Compound, Symmetry, Case, Theory, Remark, Result
NbWSe4, P-3m1, -, TPSS, -, density of states within about 0.4 eV of the Fermi energy 0.397 states/eV per atom
Na3In2CoO6, C2/m, "(010) surface, 4.7 Å film", PET-MAD-S 1.6 (machine-learned potential), -, surface energy 1.52 J/m²
Pb3S2Se, I4/mmm, "(110) surface plane, 11.9 Å thick film", DFT (LDA), -, EA 3.70 eV
Ca2Si3C, R32, "Cl substituting for C, 1 in 4", DFT-PBE, -, ⟨d⟩ from the doped site to its 3 NNs 2.626 angstrom; ΔV/V (per-atom volumes) 12.30 %
Cd2AsCl, P3m1, "(11-20) surface plane, 4.5 Å thick film", PBE+D3(BJ), -, ionization potential (IP) 5.40 eV
TiMoN2, P-3m1, "(10-10) surface plane, 7.4 Å thick film", DFT-PBE, -, density of states within about 0.2 eV of the Fermi energy 0.601 states/eV per atom
InSe (indium(II) selenide), -, "Sn_{In} in a sheet, 1 in every 24 substituted", DFT-PBE, doubtful, M_tot per cell 0.500 Bohr magnetons; maximum site-projected spin moment 0.104 Bohr magnetons
Ge5SiN8, F-43m, "S substituting for N (next to 4 Ge), 1 in 16", DFT-PBEsol, -, unit-cell parameter a 8.294 angstrom; ⟨d⟩ from the doped site to its 4 NNs 2.299 angstrom; ΔV/V (per-atom volumes) 4.683 %
ordered In0.5Ga0.5P, R3m, "Ge_{P} (next to 1 Ga and 3 In), x_Ge = 25%", DFT-PBEsol, doubtful, M_tot per cell 0.274 Bohr magnetons; maximum site-projected spin moment 0.076 Bohr magnetons
Cu3AgBr4, P-43m, -, GFN1-xTB (tight binding), -, bulk modulus K 48 GPa
ordered In0.5Al0.5As, P-3m1, "Sn_{As}, x_Sn = 25%", DFT-r2SCAN, -, density of states within about 0.4 eV of the Fermi energy 0.295 states/eV per atom
La2TeSO2, Aem2, -, SCAN, doubtful: it includes the strain energy of another functional's geometry, E_form -2.83 eV atom⁻¹